Calculated properties

* the reaction cyclo[CCH(O)CHCHCHCH]* + O* → cyclo[CCCH(O)CHCHCH]* + OH* on Ru(10-11): rev-vdW-DF2 length of the breaking C-H bond in the transition state 1.38 Å, forming H-O bond distance at the TS 1.26 Å, magnitude of the imaginary vibrational wavenumber at the saddle point, slab kept rigid 1541 cm⁻¹, net Bader charge on the adsorbate in the activated complex -1.76 e, ZPVE correction to the forward barrier height -0.12 eV
* decomposition of surface-bound CHCHCHCC to surface-bound CCHCHCC and hydrogen adatom on Mo(111): rev-vdW-DF2 length of the breaking C-H bond in the transition state 1.63 Å, magnitude of the imaginary vibrational wavenumber at the saddle point, slab kept rigid 1072 cm⁻¹, net Bader charge on the adsorbate in the activated complex -2.45 e, ZPVE correction to the forward barrier height -0.19 eV
* the reaction CHCHCHCHC* → CCHCHCHC* + H* on Ir(111): rev-vdW-DF2 length of the breaking C-H bond in the transition state 1.32 Å, magnitude of the imaginary vibrational wavenumber at the saddle point, slab kept rigid 209 cm⁻¹, net Bader charge on the adsorbate in the activated complex -0.56 e, ZPVE correction to the forward barrier height -0.13 eV
* decomposition of surface-bound CH2OH to surface-bound CHOH and hydrogen adatom on Co(0001): rev-vdW-DF2 length of the breaking C-H bond in the transition state 1.53 Å, magnitude of the imaginary vibrational wavenumber at the saddle point, slab kept rigid 767 cm⁻¹, net Bader charge on the adsorbate in the activated complex -0.34 e, ZPVE correction to the forward barrier height -0.15 eV